Formula, Symmetry, Theory, Computed widest DOS gap near the Fermi level E_F [eV], Computed E_LUMO − E_HOMO [eV]
thortveitite-type Sc2Ge2O7, C2/m, HSEsol, 6.250, 6.250